Computed values

| Formula | Space group | System | Method | Remark | Direction-averaged hole mass mh (harmonic mean) [m_0] |
|---|---|---|---|---|---|
| Bi2Sb2S3Te2Se | Cm, No. 8 | two-dimensional structure, thickness of 2 layers | RPBE+D3 | doubtful | 0.537 |
| NaLiTa2O6 (sodium lithium tantalum oxide) | R3, No. 146 | - | GGA-PBEsol | doubtful | 2.192 |
| SnSb2Se2Te2 | R3m, No. 160 | two-dimensional structure, 1-layer slab | PBE+D3(BJ) | - | 0.210 |
| β-V2O5 | P21/m | sheet, 1 layer | PBE+D3(BJ) | doubtful | 4.267 |
| TiHf2Si3O12 | P2, No. 3 | - | GGA-PBEsol | doubtful | 2.215 |
| HfZrO4 (hafnium zirconium oxide) | - | two-dimensional structure | optB88-vdW | - | 1.716 |
| TiPt2S2Se4 | - | sheet | revPBE | - | 0.309 |
| TiSi3O8 | P3m1 | - | GGA-PBEsol | - | 1.473 |
| CdCl2 | R-3m | sheet, 5 layers | PBE+D3(BJ) | doubtful | 8.619 |
| alpha-MoO3 | Pnma, No. 62 | two-dimensional structure, thickness of 2 layers | vdW-DF2 | - | 1.250 |
| MgZnSe2 | R3m | - | RPBE | - | 0.340 |
| ScGaInAlO6 | Cm | - | GGA-PBE | doubtful | 3.040 |
| AlGa3As3Sb | Pmm2 | - | LDA | doubtful: the gap is so narrow that the bands may be inverted | 0.057 |
| Bi2InSbTe6 | Cm | - | LDA | doubtful: the gap is so narrow that the bands may be inverted | 0.312 |
| Sn2SSe3 | Pm | - | PBE+D3(BJ) | doubtful | 0.611 |
| BiTeI | P3m1, No. 156 | two-dimensional structure, thickness of 2 layers | PBEsol+D3(BJ) | - | 0.808 |